DFT results

With r2SCAN meta-GGA, we obtain for Zn9In(CN2)10 (P1) a ρ_calc of 3.46 g/cm^3, a signed distance to the hull of all other phases (positive above) of 22 meV per atom and a cohesive energy of the solid of 4.81 eV/atom.
With r2SCAN meta-GGA, we obtain for Ni7Ga4Si3 (R3) a ρ_calc of 7.99 g/cm^3, a signed distance to the hull of all other phases (positive above) of 110 meV per atom, a cohesive energy of the solid of 4.50 eV/atom and a DOS at E_F of 0.25 per eV per atom.
With r2SCAN meta-GGA, we obtain for Zr4NbMoC2N2 (Pmma) a ρ_calc of 7.39 g/cm^3, a signed distance to the hull of all other phases (positive above) of 62 meV per atom, a cohesive energy of the solid of 7.15 eV/atom and a DOS at E_F of 0.32 per eV per atom.
Calculations on HfZnGe (I4/mmm) with r2SCAN meta-GGA yield a ρ_calc of 10.35 g/cm^3, a signed distance to the hull of all other phases (positive above) of 0 meV per atom, a cohesive energy of the solid of 4.37 eV/atom and a DOS at E_F of 0.33 per eV per atom.
Calculations on KMn2(PO4)3 (P213) with r2SCAN+U yield a ρ_calc of 3.31 g/cm^3 and a signed distance to the hull of all other phases (positive above) of 22 meV per atom.
Calculations on Cs2Au2TiTe4 (P42/mcm) with r2SCAN+rVV10 yield a ρ_calc of 6.61 g/cm^3, a signed distance to the hull of all other phases (positive above) of -24 meV per atom and a cohesive energy of the solid of 3.51 eV/atom.
With r2SCAN meta-GGA, we obtain for MgNi4Sb2 (I4/mcm) a ρ_calc of 7.75 g/cm^3, a signed distance to the hull of all other phases (positive above) of 64 meV per atom, a cohesive energy of the solid of 3.83 eV/atom and a DOS at E_F of 0.47 per eV per atom.
With r2SCAN+rVV10, we obtain for Se33S4 (C2) a ρ_calc of 4.50 g/cm^3, a signed distance to the hull of all other phases (positive above) of 14 meV per atom and a cohesive energy of the solid of 2.73 eV/atom.
With r2SCAN meta-GGA, we obtain for LiTa4Os5 (C2/m) a ρ_calc of 18.23 g/cm^3, a signed distance to the hull of all other phases (positive above) of 17 meV per atom, a cohesive energy of the solid of 7.78 eV/atom and a DOS at E_F of 0.16 per eV per atom.
Calculations on Co2GaBi (P4/nmm) (no spin) with r2SCAN meta-GGA yield a ρ_calc of 9.48 g/cm^3, a cohesive energy of the solid of 3.45 eV/atom and a DOS at E_F of 0.55 per eV per atom.
With r2SCAN meta-GGA, we obtain for Li3DyAs2 (P-3m1) a ρ_calc of 5.31 g/cm^3 and a signed distance to the hull of all other phases (positive above) of -4 meV per atom.
Calculations on TaW3N6 (P-31m) with r2SCAN meta-GGA yield a ρ_calc of 11.76 g/cm^3, a cohesive energy of the solid of 6.48 eV/atom and a DOS at E_F of 0.161 per eV per atom.
With r2SCAN meta-GGA, we obtain for olivine-type LiScSiO4 a ρ_calc of 3.20 g/cm^3, a signed distance to the hull of all other phases (positive above) of -14 meV per atom and a cohesive energy of the solid of 6.32 eV/atom.
With r2SCAN meta-GGA, we obtain for Ni3Sn8 (P4/mmm) a ρ_calc of 7.82 g/cm^3, a cohesive energy of the solid of 3.72 eV/atom and a DOS at E_F of 0.34 per eV per atom.
Calculations on KCr15S24 (P2/m) with r2SCAN meta-GGA yield a ρ_calc of 3.22 g/cm^3, a signed distance to the hull of all other phases (positive above) of 43 meV per atom, a cohesive energy of the solid of 4.11 eV/atom and a DOS at E_F of 0.29 per eV per atom.
With r2SCAN meta-GGA, we obtain for Y9Pd6H (R3) a ρ_calc of 6.51 g/cm^3, a cohesive energy of the solid of 4.75 eV/atom and a DOS at E_F of 0.956 per eV per atom.
With r2SCAN+rVV10, we obtain for TeSeO4 (P21) a ρ_calc of 5.32 g/cm^3 and a cohesive energy of the solid of 3.68 eV/atom. As measured, TeSeO4 (Cc) has a density of 4.927 g/cm³ (X-ray diffraction).
With r2SCAN meta-GGA, we obtain for Cs2B3C15 (P63/mmc) a ρ_calc of 2.59 g/cm^3, a signed distance to the hull of all other phases (positive above) of 73 meV per atom, a cohesive energy of the solid of 6.77 eV/atom and a DOS at E_F of 0.10 per eV per atom.
Calculations on CsK6Lu7Hf5O24 (P-1) with r2SCAN meta-GGA yield a ρ_calc of 6.39 g/cm^3, a signed distance to the hull of all other phases (positive above) of 61 meV per atom and a cohesive energy of the solid of 6.42 eV/atom.
Calculations on Nb6Si7As5 (P4mm) with r2SCAN meta-GGA yield a ρ_calc of 6.47 g/cm^3, a signed distance to the hull of all other phases (positive above) of 19 meV per atom, a cohesive energy of the solid of 5.36 eV/atom and a DOS at E_F of 0.26 per eV per atom.
With r2SCAN+rVV10, we obtain for Mg3SiTe (R-3m) a ρ_calc of 2.95 g/cm^3, a signed distance to the hull of all other phases (positive above) of 37 meV per atom and a cohesive energy of the solid of 3.05 eV/atom.
With r2SCAN+rVV10, we obtain for Cs2Mg3Te4 (Ibam) a ρ_calc of 4.19 g/cm^3, a signed distance to the hull of all other phases (positive above) of -55 meV per atom and a cohesive energy of the solid of 3.12 eV/atom.
With r2SCAN meta-GGA, we obtain for Ta5B2C4 (P-6m2) a ρ_calc of 13.95 g/cm^3, a signed distance to the hull of all other phases (positive above) of 19 meV per atom, a cohesive energy of the solid of 8.20 eV/atom and a DOS at E_F of 0.28 per eV per atom.
With r2SCAN meta-GGA, we obtain for KV3S6 (P-62m) a ρ_calc of 2.91 g/cm^3, a signed distance to the hull of all other phases (positive above) of -5 meV per atom and a cohesive energy of the solid of 4.48 eV/atom.